crystal; space group; system; method; work function Φ [eV]
Sr2Ga; Pnma, orthorhombic; (210) facet; r2SCAN+rVV10; 2.90
Tm4S3; Cmmm, orthorhombic; (201) facet; r2SCAN meta-GGA; 2.62
Zr5Cd3; P4/mmm, tetragonal; (104) facet; r2SCAN meta-GGA; 4.17
LaMg4Ag2; P4_2/mnm, tetragonal; (001) facet; r2SCAN meta-GGA; 3.69